Calculated properties

Crystal & Symmetry & Case & Theory & Remark & Result \\
\hline
Rh$_{5}$Sr$_{2}$Ge$_{4}$ & No. 69 & neutral Ge vacancy (V$_\text{Ge}$), 33-atom cell & PBEsol & - & electronic DOS in a window of about ±0.4 eV centered on the Fermi energy 0.401 states/eV per atom \\
GaHg$_{2}$AgSe$_{4}$ & No. 121 & substitutional Tl on the Hg site (Tl$_\text{Hg}$), 1 in 8 & r2SCAN & - & calculated energy separation between the highest filled and lowest empty states 0.000 eV \\
ordered In$_{0.5}$Ga$_{0.25}$Al$_{0.25}$Te & No. 5 & (100) face, 10.5 Å film & r2SCAN & doubtful: the cells may differ in a second way, such as a distortion that only some of them made, so their differences needn't come from the stated change & conduction band minimum below the vacuum level 4.86 eV \\
Ti$_{2}$TaSiC$_{4}$ & No. 156 & (11$\bar{2}$0) face, 4.9 Å film & AM05 & - & vacuum work function 3.59 eV \\
ordered BaGa$_{0.5}$Al$_{0.5}$ & No. 160 & neutral Ga on the Al site (Ga$_\text{Al}$), 28-atom cell & PBEsol & - & electronic DOS in a window of about ±0.4 eV centered on the Fermi energy 0.939 states/eV per atom \\
Pt$_{2}$CoFe & No. 47 & (110) face, 6.5 Å film & PET-OMat-S (machine-learned potential) & - & γ$_{surf}$ 1.75 J/m^2 \\
ordered BaVNiAs$_{1.5}$P$_{0.5}$ & No. 5 & - & PBEsol & - & formation enthalpy -0.80 eV atom⁻¹ \\
Al$_{8}$CuRu$_{3}$ & No. 12 & - & MACE-MPA-0 (machine-learned potential) & - & volume per atom 13.9 Å^3/atom \\